DFT results

| formula | system | theory | V/N [Å^3/atom] |
|---|---|---|---|
| Ti3P-type Ta$_3$Si | ISPIN = 1 | r2SCAN+rVV10 | 16.7 |